DFT results

MoNi3Pt4 in I4/mmm
functional: GAM
remark: doubtful: it includes the strain energy of another functional's geometry
E_form: -0.08 eV per atom

SSnSr3 in Pm-3m
functional: DFT-HSE06
calculated band gap E_g: 0.40 eV

AuCu7 in P-6m2
functional: DFT-PBEsol
E_form: 0.01 eV per atom

ordered SiS1.5Se0.5 in P-1, P-1-type order, 0% pairs of dissimilar atoms
functional: r2SCAN+D4
remark: doubtful: it includes the strain energy of another functional's geometry
ΔE relative to the Cm configuration: -1.751 meV atom⁻¹

chalcopyrite CuAlS2 in I-42d, +0.5% biaxial strain in the (001) plane
functional: DFT-HSE06
strain perpendicular to the (001) plane: -0.676 %

CoMo in Pmma
functional: DFT-r2SCAN
D(E) averaged from about 0.4 eV below to about 0.4 eV above E_F: 0.925 states/eV per atom

MoSi4Ti3 in Pmmm, ε_biax = +1.5% in the (001) plane
functional: DFT-HSE06
D(E) averaged from about 0.2 eV below to about 0.2 eV above E_F: 0.308 states/eV per atom

Cl2HgPb2S2 in C2/m
functional: rev-vdW-DF2
bulk modulus B: 23 GPa

double perovskite La2LiO6Ru, -2% uniaxial deformation along [100]
functional: DFT-HSE06
magnetic moment per atom: 0.30 μB per atom

CS2 in Cmce, P = 1 GPa
functional: HSE06+D3
calculated band gap E_g: 3.86 eV

ordered Ga0.2Al0.8As in I-4m2, -1% uniaxial deformation along [110]
functional: DFT-HSE06
average Poisson strain: 0.330 %

MoS6Sr3 in P2_1/c
functional: DFT-r2SCAN
E_form: -1.52 eV per atom

MgInSnPb in P4mm
functional: TM
cell volume per atom: 25.5 Å3/atom

GeSe2 in Pbcn
functional: rSCAN
calculated band gap E_g: 0.00 eV
lab value: GeSe2 (amorphous): optical gap 2.1 eV (298 K)

Au4La2Pd3 in Fmmm
functional: SOGGA
D(E) averaged from about 0.2 eV below to about 0.2 eV above E_F: 0.410 states/eV per atom

Hf2Ti3N5 in I4/mmm
functional: DFT-r2SCAN
lattice constant a: 3.093 Å
cell parameter along the c axis: 21.83 Å
mass per unit volume: 9.075 g/cm^3
average nearest-neighbor distance: 2.115 Å